DFT results

- Ir5Cd2SiB2 [#127]: r2SCAN meta-GGA density 15.56 g/cm³, energy above competing phases 47 meV/atom, cohesive energy 5.76 eV/atom, states at Fermi level 0.12 per eV per atom
- Cs6Pb5InBr18 [#2]: HSEsol density 4.82 g/cm³, energy above competing phases 14 meV/atom
- MoSeCl [#2]: r2SCAN+rVV10 density 5.57 g/cm³, energy above competing phases 32 meV/atom, cohesive energy 4.28 eV/atom
- LiY7Cu16O32 [#1]: HSE06 hybrid DFT density 5.94 g/cm³, energy above competing phases 47 meV/atom
- Ta5Al3C [P63/mcm]: r2SCAN meta-GGA density 11.95 g/cm³, energy above competing phases 42 meV/atom, cohesive energy 6.87 eV/atom, states at Fermi level 0.30 per eV per atom
- CoInTe2 [#5]: r2SCAN+rVV10 density 5.93 g/cm³, energy above competing phases 128 meV/atom, cohesive energy 3.31 eV/atom
- Zn19Hf20N40 [Cm]: r2SCAN meta-GGA density 9.25 g/cm³, energy above competing phases 53 meV/atom, cohesive energy 5.52 eV/atom
- HfNiCu2 [#59]: r2SCAN meta-GGA density 11.25 g/cm³, energy above competing phases 33 meV/atom, cohesive energy 4.96 eV/atom, states at Fermi level 0.49 per eV per atom
- Zr8Ge2C7 [#166]: r2SCAN meta-GGA density 6.53 g/cm³, cohesive energy 7.13 eV/atom, states at Fermi level 0.269 per eV per atom
- Hf8Zr8C12F9 [#164]: r2SCAN meta-GGA density 8.60 g/cm³, energy above competing phases 44 meV/atom, cohesive energy 7.20 eV/atom, states at Fermi level 0.32 per eV per atom
- ordered In0.6Ga0.4As [#160]: r2SCAN+rVV10 density 5.50 g/cm³, energy above competing phases 30 meV/atom, cohesive energy 3.28 eV/atom
- Y2Te3 [C2/m]: r2SCAN+D4 density 5.26 g/cm³, energy above competing phases 61 meV/atom